Calculated properties

| crystal | space group | case | method | remark | ΔE_sub [eV] |
|---|---|---|---|---|---|
| HgGeSb2 | I-42d | Al_Ge, substituted fraction x = 1/10 | r²SCAN | - | -0.5 |
| Nb3S4 | P63/m | As substituting for Nb, 1 in 12 | HSE | - | 4.3 |
| BaScB2O6 | R-3 | C_B, substituted fraction x = 1/8 | HSE | - | -0.2 |
| ZrTi3N4 | I4/mmm | B_N (next to 4 Ti and 2 Zr), substituted fraction x = 1/16 | MACE-MPA-0 (machine-learned potential) | - | 2.0 |
| Hf2ZrS4Se2 | P3m1 | Br_Se (next to 3 Hf), substituted fraction x = 1/8 | r²SCAN+D3(BJ) | - | 0.0 |
| TaW2MoN4 | P-6m2 | O_N (next to 3 Mo and 3 W), substituted fraction x = 1/16 | r²SCAN | - | -0.7 |
| Zn2Sn2PSb3 | C2 | Ga substituting for Sn, 1 in 8 | LDA | doubtful: it includes the strain energy of another functional's geometry | -0.2 |
| Zr3NiCu2Al3 | P31m | Ag substituting for Cu, 1 in 6 | r²SCAN | - | 0.8 |
| MgZr4InC2 | P-6m2 | Sn_In, substituted fraction x = 1/4 | OFR2 | doubtful: it includes the strain energy of another functional's geometry | -0.4 |
| Sc5Pd4Si6 | C2/m | W_Sc (12-fold site), substituted fraction x = 1/10 | HSE | - | 3.3 |
| CdZnI4 | P-4m2 | Br_I (next to 2 Cd), substituted fraction x = 1/16 | rVV10 | - | -0.2 |
| Fe6Co3Pt4Ni3 | Cmmm | Ir_Co (next to 8 Fe and 4 Pt), substituted fraction x = 1/6 | GGA-PBEsol | - | 0.1 |
| Cs2MnF5 | P4/mmm | Mg_Mn, substituted fraction x = 1/4 | r²SCAN+rVV10 | not the ground state | -1.6 |
| In4NPAs2 | P-42m | Ge substituting for As, 1 in 8 | r²SCAN | - | 1.4 |
| MnFeBr4 | R-3m | S_Br (next to 3 Mn), substituted fraction x = 1/16 | LDA | doubtful: it includes the strain energy of another functional's geometry | 1.1 |
| CoNi7 | P-6m2 | Al_Ni (site 1 of 3), substituted fraction x = 1/21 | HSE | doubtful: it includes the strain energy of another functional's geometry | -3.2 |
| chalcopyrite ZnGeAs2 | I-42d | In_Ge, substituted fraction x = 1/10 | GGA-PBEsol | doubtful | 0.2 |
| Hf3Au2Al | Fd-3m | Cu_Au, substituted fraction x = 1/8 | HSE | doubtful: it includes the strain energy of another functional's geometry | 0.6 |
| BaNiRuGe2 | I-4m2 | Mn_Ru, substituted fraction x = 1/5 | GGA-PBEsol | - | 0.7 |
| karrooite (MgTi2O5) | Cmcm | Ir_Mg, substituted fraction x = 1/6 | GGA-PBEsol | - | 7.7 |
| Pt3In2 | P63/mmc | Ag_Pt, substituted fraction x = 1/24 | GGA-PBEsol | - | 0.7 |
| TaNb2AlB8 | P6/mmm | S_B (site 2 of 2), substituted fraction x = 1/32 | r²SCAN | - | 4.1 |
| YAP (YAlO3) | - | Ta_Y, substituted fraction x = 1/8 | LDA | doubtful: it includes the strain energy of another functional's geometry | 7.1 |
| Ta2Mo3C2N3 | P3m1 | Cr_Mo (site 1 of 3), substituted fraction x = 1/12 | MS-B86bl | doubtful: it includes the strain energy of another functional's geometry | 0.6 |
| Al2PSb | I-42d | Sn substituting for Sb, 1 in 16 | GGA-PBEsol | - | 1.4 |
| Ni2In3 | P-3m1 | Ta_In (6-fold site), substituted fraction x = 1/18 | HSE | doubtful | 1.1 |
| ZrTiTe3 | P-1 | Br substituting for Te (4-fold site), 1 in 18 | GGA-PBEsol | - | -0.2 |
| Ca2MgCu4Si3 | P-4m2 | Sb_Si (4-fold site), substituted fraction x = 1/12 | HSE | - | -0.8 |
| Ba2FeNbO6 | P4/mmm | Ti substituting for Nb, 1 in 4 | GGA-PBEsol | not the ground state; doubtful | -0.4 |
| WO3 | Pbcm | S substituting for O (site 1 of 3), 1 in 24 | GGA-PBEsol | - | 3.7 |
| Ba2F2BrI | P4mm | Te substituting for Br, 1 in 4 | PBEsol+D3(BJ) | doubtful: it includes the strain energy of another functional's geometry | 4.0 |
| Sn4Sb3Te | Cmmm | I_Te, substituted fraction x = 1/4 | GGA-PBEsol | - | -0.2 |